DFT results

Compound, Space group, System, Method, Remark, Total energy with respect to the ferromagnetically initialised solution [meV per Co atom]
Co3Pd, P-6m2, no spin, RPA@PBEsol, doubtful: it includes the strain energy of another functional's geometry, 424.8
Co₅Pd₂, "Immm, orthorhombic", spin polarization neglected, PBEsol, doubtful, 228.6
Co₃Zn₂B₂, "Cmmm, orthorhombic", spin polarization neglected, HSE06, -, 651.0
Y₂CoWO₆, "R3̄, rhombohedral", ferromagnetic (101̄1) planes stacked antiferromagnetically, HSE06, doubtful: it includes the strain energy of another functional's geometry, -112.6
Co₃Ga₂SnGe, "C2/c, monoclinic", spin polarization neglected, BEEF-vdW, doubtful: it includes the strain energy of another functional's geometry, 19.53
CoPd2, C2/m, no spin, LAK, doubtful: it includes the strain energy of another functional's geometry, 1358
CoPd₄, "I4/m, tetragonal", spin polarization neglected, r2SCAN, doubtful: it includes the strain energy of another functional's geometry, 1155
CoZr₄N₅, "I4/m, tetragonal", ferromagnetic (110) planes stacked antiferromagnetically, r2SCAN+rVV10, doubtful: it includes the strain energy of another functional's geometry, 30.10
Co₂Au₁₀InSn₃, "Cm, monoclinic", spin polarization neglected, TM, doubtful: it includes the strain energy of another functional's geometry, 185.0
CoPtBr₆, "C2/m, monoclinic", ferromagnetic (110) planes stacked antiferromagnetically, PBEsol+SOC, doubtful: it includes the strain energy of another functional's geometry, -7.60